Simulation summary

CuPt-ordered GaAs₀.₅P₀.₅ in R3m was studied in r²SCAN with spin–orbit coupling, where its intrinsic carrier conc. (T = 900 K) equals 8.6e+15 cm^-3.

ordered HgSe₀.₂S₀.₈ in P3m1 was studied in HSE06 with spin–orbit coupling, where its intrinsic carrier conc. (T = 300 K) equals 3.1e+17 cm^-3, its intrinsic carrier conc. (T = 600 K) equals 1.8e+18 cm^-3 and its intrinsic carrier conc. (T = 900 K) equals 4.8e+18 cm^-3.